First-principles data

binary-encounter-Bethe (BEB) theory on G0W0 levels//ωB97X-D3(BJ) run on gaseous ZnCl2(SMe2), name: dichloro(dimethyl sulfide)zinc (remark: not checked against measurements) finished: total ionization cross section at an incident electron energy of 12 eV = 0.635 Å², total ionization cross section at an incident electron energy of 15 eV = 2.93 Å², total ionization cross section at an incident electron energy of 20 eV = 7.16 Å², total ionization cross section at an incident electron energy of 30 eV = 13.3 Å², total ionization cross section at an incident electron energy of 50 eV = 18.3 Å², total ionization cross section at an incident electron energy of 70 eV = 19.3 Å²
binary-encounter-Bethe (BEB) theory on G0W0 levels//ωB97X-D3(BJ) run on gaseous SbF2Br, name: bromodifluoroantimony (remark: not checked against measurements) finished: total ionization cross section at an incident electron energy of 12 eV = 0.192 Å², total ionization cross section at an incident electron energy of 15 eV = 1.25 Å², total ionization cross section at an incident electron energy of 20 eV = 3.44 Å², total ionization cross section at an incident electron energy of 30 eV = 6.60 Å², total ionization cross section at an incident electron energy of 50 eV = 9.24 Å², total ionization cross section at an incident electron energy of 70 eV = 9.91 Å²
binary-encounter-Bethe (BEB) theory on Hartree-Fock orbitals with an ωB97M-V threshold run on gaseous YCl3(thf), name: trichloro(tetrahydrofuran)yttrium (remark: not checked against measurements) finished: total ionization cross section at an incident electron energy of 12 eV = 0.217 Å², total ionization cross section at an incident electron energy of 15 eV = 2.92 Å², total ionization cross section at an incident electron energy of 20 eV = 8.18 Å², total ionization cross section at an incident electron energy of 30 eV = 15.6 Å², total ionization cross section at an incident electron energy of 50 eV = 22.0 Å², total ionization cross section at an incident electron energy of 70 eV = 23.5 Å²
binary-encounter-Bethe (BEB) theory on Hartree-Fock orbitals with an ωB97M-V threshold run on gaseous SiCl3(OiPr), name: trichloro(isopropoxy)silane (remark: not checked against measurements) finished: total ionization cross section at an incident electron energy of 12 eV = 0.105 Å², total ionization cross section at an incident electron energy of 15 eV = 1.36 Å²